DFT results

Formula & Space group & Functional & Reflectance at 589 nm [%] & Refractive index at 589 nm & Extinction coefficient at 589 nm & Extinction coefficient at 193 nm \\
\hline
AuZn$_5$ & #65 & r²SCAN & 84.02 & 1.397 & 5.406 & 1.798 \\